First-principles data

| compound | space group | system | method | remark | result |
|---|---|---|---|---|---|
| Mo2CrN | #194 | - | DFT-r2SCAN | - | D_calc 8.348 g/cm^3; average distance from each atom to its closest neighbor 2.310 Å; cell length a 2.847 Å; unit-cell edge length c 14.62 Å; Mo-site bond length averaged over the 3 nearest neighbours 2.144 Å |
| Mg2Zn5S5Se2 | #8 | - | PET-OMat-S (machine-learned potential) | - | average volume per atom 22 Å3/atom |
| NiCo2HfO6 | #146 | (0001) in-plane biaxial strain of +1.6% | DFT-PBEsol | doubtful | total magnetic moment per atom 0.2 μB per atom |
| Co6Pd2Sn3Sb | Pmm2 | - | MACE-MPA-0 (machine-learned potential) | - | bulk modulus B_0 110 GPa |
| MgB2Te4 | I4/m | - | DFT-PBEsol | - | C44 8.79 GPa; Hill-averaged Poisson ratio 0.266; polycrystalline longitudinal sound velocity 3.046 km s⁻¹; transverse sound velocity v_t of the polycrystalline aggregate 1.722 km s⁻¹; θ_D^el 194.6 K |
| Ca2SO | #51 | - | MACE-MPA-0 (machine-learned potential) | - | average volume per atom 19 Å3/atom |
| Tl2TeCl4I2 | I4/m | - | vdW-DF3-opt1 | - | bulk modulus B_0 19 GPa |
| NaPb2GaO4 | I-42m | - | DFT-PBEsol | - | electron effective mass 0.57 m₀ |